DFT results

PBEsol on r²SCAN+rVV10 geometries gives a free-standing (100) film of 2 cation layers cut from non-polar orthorhombic (Pbcn) HfO2 (indexed on a 4.9 × 5.7 × 5.2 Å cell, bare) (remark: not checked against measurements) a total energy of the corresponding bulk phase relative to the bulk m-phase (P21/c) of 133.1 meV per cation.